Simulation summary

At the r2SCAN+rVV10 level, CoNiCl6 (space group P-31m) (+1% uniaxial strain along [0001]) shows a spin polarization ratio near the Fermi energy of 99.12 % and a maximum local spin moment of 1.025 μ_B.
At the GGA-PBEsol level, Sc2Ni9Ga (space group P4/mmm) (+2.4% biaxial strain in the (001) plane, other dimensions held) (remark: doubtful) shows a spin polarization ratio near the Fermi energy of -23.28 %.
According to r²SCAN, TiMnTe8 (space group P422) (remark: doubtful) has a spin polarization ratio near the Fermi energy of 37.61 %.
At the mBEEF level, Fr2CuCl5 (space group P4/mmm) shows a spin polarization ratio near the Fermi energy of 58.01 % and a maximum local spin moment of 0.565 μ_B.
At the r²SCAN level, TiReCo4 (space group F-43m) (remark: doubtful) shows a spin polarization ratio near the Fermi energy of -29.58 %.
According to GGA-PBEsol, UCo2Ge2 (space group I4/mmm) has a spin polarization ratio near the Fermi energy of 68.05 %.
At the r²SCAN level, VCd (space group P21/m) shows a spin polarization ratio near the Fermi energy of -8.39 % and a maximum local spin moment of 0.430 μ_B.
According to r²SCAN, La3TiAl2O9 (space group P-3m1) has a spin polarization ratio near the Fermi energy of 81.33 %.